rutile SnO2 in #136, Tc_Sn, charge +1, spin 1, about C2h symmetry, nucleus: Tc with 6 O at 1.94 to 1.99 Å, part of the defect and with the most spin / DFT-HSE06 (remark: not checked against measurements) / ⁹⁹Tc nuclear quadrupole coupling constant (NQCC), eQV_zz/h 50.7 MHz / asymmetry of the EFG tensor 0.63
rutile TiO2 in P42/mnm, Tc on Ti's site, charge 0, spin 3/2, about D2h symmetry, nucleus: Tc with 6 O at 1.99 to 2.00 Å, part of the defect and with the most spin / r2SCAN on HSE06 geometries (remark: not checked against measurements) / ⁹⁹Tc nuclear quadrupole coupling constant (NQCC), eQV_zz/h -7.41 MHz